Simulation summary

Within r2SCAN, aluminum substituting for indium near the interface of amorphous HfO2 on amorphous In3GaZn2O8 (0.6 Å into the amorphous In3GaZn2O8 from interface 2, at a site bonded to 6 O) (remark: one site in one model; shallow levels aren't counted) is found to have a most stable charge state over the full EF range of the a-In3GaZn2O8 bandgap of 0.00 e.